tetragonal (P42/nmc) ZrO2, clamped to the polar phase's (101) plane at 0% biaxial strain, in its own lowest orientation by HSE06 on r2SCAN+rVV10 geometries (remark: the same calculation in r2SCAN+rVV10 missed its lab check) -> energy relative to the polar Pca21 film 32.4 meV per formula unit